Simulation summary

* NpN (neptunium nitride) [Fm-3m, no. 225]: PBEsol+SOC magnetic moment 1.11 μ_B/atom [observed: saturation moment per atom = 0.7 μB (NaCl type)]
* C16H28CuN2O2 [C2/c], -2.25% biaxial strain in the (100) plane, other dimensions held: mBEEF magnetic moment 0.02 μ_B/atom
* Co₃FeSc₂ [R-3m, no. 166], biaxial ε_∥ = +0.8%, (0001) plane: DFT-HSE06 magnetic moment 0.86 μ_B/atom
* AsMn₂PPt₁₀ [I4/mmm, no. 139], opposite spins on successive (101) layers: DFT-r2SCAN magnetic moment 0.00 μ_B/atom
* MoReS₄ [P-6m2, no. 187], external pressure of 1 GPa: rev-vdW-DF2 magnetic moment 0.00 μ_B/atom
* Co₄Ga [I4/m, no. 87], biaxial ε_∥ = -2.4%, (001) plane: DFT-PBEsol magnetic moment 1.03 μ_B/atom
* Fe₃Nb₂Ni [R-3m, no. 166], ferromagnetic alignment: DFT-PBEsol magnetic moment 0.45 μ_B/atom
* pyrochlore gadolinium stannate, shear strain of +1.8% between the [110] and [001] directions: DFT-PBEsol magnetic moment 1.27 μ_B/atom
* Ba₂FeO₆Pb [Fm-3m, no. 225], external pressure of 9 GPa: HSE12s (remark: not the ground state) magnetic moment 0.40 μ_B/atom
* FeNiPt₂ [P4/mmm, no. 123], biaxial ε_∥ = -0.75%, (001) plane: LDA (VWN) magnetic moment 1.14 μ_B/atom
* MoO₈Ti₂Zr [P422, no. 89], external pressure of 3 GPa: rMS-RPBEl magnetic moment 0.17 μ_B/atom
* Au₂B₂CU [I4/mmm, no. 139]: N12 magnetic moment 0.00 μ_B/atom
* Cu₂Ni₇ [P-31m, no. 162], external pressure of 12 GPa: v2-sregTM magnetic moment 0.42 μ_B/atom
* TaNi7 [I4/mmm], on the lattice of TaPd7: mBEEF magnetic moment 0.42 μ_B/atom
* CrPd₂ [P2₁/m, no. 11], (001) plane strained biaxially by +2.4%, remaining dimensions unchanged: DFT-r2SCAN magnetic moment 0.00 μ_B/atom
* Co₄GeSi [Pmc2₁, no. 26]: DFT-r2SCAN magnetic moment 0.52 μ_B/atom
* NaDySSe [R3m]: PBEsol+SOC magnetic moment 1.23 μ_B/atom
* CeInZn [P6₃/mmc, no. 194], (11-20) plane strained biaxially by +2.25%, remaining dimensions unchanged: DFT-HSE06 (remark: doubtful: the cells may be in different spin or electronic states, so their differences needn't come from the stated change) magnetic moment 0.47 μ_B/atom
* Mn2IrRh2PtAl2 [P-4m2]: DFT (LDA) magnetic moment 1.10 μ_B/atom
* PuSn₂ [Cmmm, no. 65]: MS1 magnetic moment 0.00 μ_B/atom
* Co₆IrNi₅ [Cmmm, no. 65]: DFT-HSE06 magnetic moment 1.38 μ_B/atom
* BaCuF₆Sn [C2, no. 5]: MGGAC magnetic moment 0.11 μ_B/atom
* Co₃Si₂ [R-3m, no. 166], keeping the Co₃Ge₂ lattice: DFT-r2SCAN magnetic moment 0.34 μ_B/atom
* Ge₆Ir₄Mn [I-42m, no. 121]: vdW-DF-cx (remark: not the ground state) magnetic moment 0.42 μ_B/atom